Simulation summary

[HSE06 (partly with r2SCAN force constants) + T-matrix and Boltzmann transport] ZnInGaO4 (R3m), Sb on Ga's site, ordered model, charge +2, no free-carrier scattering, averaged over directions (remark: the same calculation in r2SCAN missed its lab check on dopants that give free carriers; the defect's scattering is probably a little low; the real, disordered material conducts heat much less well): lattice thermal conductivity at 300 K (1e17 defects/cm³) = 25.4 W/(m K), lattice thermal conductivity at 300 K (1e18 defects/cm³) = 25.4 W/(m K), lattice thermal conductivity at 300 K (1e19 defects/cm³) = 25.0 W/(m K), lattice thermal conductivity at 300 K (1e20 defects/cm³) = 22.5 W/(m K), lattice thermal conductivity at 300 K (1e21 defects/cm³) = 14.6 W/(m K)
[r2SCAN+rVV10] a-SiO₂ slab with 4.1 surface OH per nm², reaction [C2H5O]* + MoOCl4 → Cl* + [C2H5O]MoOCl3 at a full inhibitor layer of ethanol (bound by EtOH + OH* → C2H5O* + H2O; 3.4 per nm²), simulation cell cross-section 1.45 nm² (remark: an unconfirmed saddle; one patch of a glass that a learned potential made; the slab has a lower form): reacting Mo-O distance at the transition state = 1.95 Å, reacting Cl-Si distance at the transition state = 2.20 Å, reacting Mo-Cl distance at the transition state = 2.67 Å, reacting O-Si distance at the transition state = 2.32 Å